First-principles data

We ran r²SCAN on a (101̄0)-oriented surface of LaNi₂Ga [P6₃/mmc] (14.4 Å film) and found that its γ_surf is 1.67 J m-2. When a (100)-oriented surface of Sn₅SSe₄ [C2/m] (12.1 Å film) is calculated with PBEsol (remark: doubtful: the cells may differ in a second way, such as a distortion that only some of them made, so their differences needn't come from the stated change), the γ_surf is 0.28 J m-2. When a (010)-oriented surface of Zr₂CrN₃ [Immm] (4.5 Å film) is calculated with r²SCAN, the γ_surf is 1.20 J m-2. We ran LDA on a (101)-oriented surface of LaTa₂Fe₃ [P4/mmm] (11.6 Å film) (remark: doubtful: it includes the strain energy of another functional's geometry) and found that its γ_surf is 2.49 J m-2. We ran HSE06 on a (110)-oriented surface of CoPt₃Cu₂ [Pmm2] (4.3 Å film) (remark: doubtful: it includes the strain energy of another functional's geometry) and found that its γ_surf is 1.50 J m-2. We ran r²SCAN on a (101̄0)-oriented surface of Pd₅AgSn₃ [P6₃/mcm] (13.7 Å film) and found that its γ_surf is 0.99 J m-2. When the (100) surface of InP [P42/mnm] (17.9 Å film) is calculated with PBEsol, the γ_surf is 0.45 J m-2. In experiments on InP (F-43m), the surface energy is 0.86 J/m² (single crystal, (110) face, indentation bend fracture). We ran r²SCAN on a (112̄0)-oriented surface of CaZnSbH [R3m] (8.6 Å film) and found that its γ_surf is 0.53 J m-2. When the (11-20) surface of InAlBP3 [P3m1] (7.4 Å film) is calculated with LDA (remark: doubtful: it includes the strain energy of another functional's geometry), the γ_surf is 0.59 J m-2. When a (101)-oriented surface of YScAs [P4/nmm] (10.8 Å film) is calculated with optB86b-vdW (remark: doubtful: it includes the strain energy of another functional's geometry), the γ_surf is 1.73 J m-2. When a (100)-oriented surface of Fe₂RhAu [I4/mmm] (7.6 Å film) is calculated with PET-OMat-S (machine-learned potential), the γ_surf is 1.93 J m-2. When a (112̄0)-oriented surface of CoPdNi₂ [P6̄m2] (7.7 Å film) is calculated with PBEsol, the γ_surf is 2.28 J m-2.